Simulation summary

compound & symmetry & method & remark & harmonic average of the effective mass of holes over crystal directions [mₑ] \\
\hline
AlLu₄SiNO₈ & No. 14 & AK13 & doubtful & 4.597 \\